DFT results

Calculations on cleavage along a (100) plane doped with Sn at Mo sites in molybdenum (Im3̄m) (1 Sn per 4 primitive in-plane unit cells (planar density 2.52 × 10¹⁴ cm⁻²), electrically neutral cell, fracture plane between layers initially 1.58 Å apart) with PBEsol on rescaled r2SCAN geometries (remark: the same calculation in r2SCAN missed its lab check; may be of another magnetic state) yield a change in the relaxed work of separation per Sn atom (its segregation energy from the crystal to the new surface, negative if it embrittles) of -2.93 eV and a relative change in the relaxed work of separation (from the pure crystal's) of -16.9 %.